{"compound": "rhombohedral BaAlC", "space_group": "R-3m, #166", "method": "r2SCAN+rVV10", "average volume per atom [Å³ per atom]": 27}
{"compound": "tetragonal Li2In5As3Te4", "space_group": "I-4m2, #119", "system": "(001)-oriented surface, against: TiO2", "method": "r2SCAN+rVV10", "VBM depth below vacuum (semi-local functional) [eV]": 4.34, "depth of the conduction band minimum below the vacuum level in semilocal DFT [eV]": 3.46}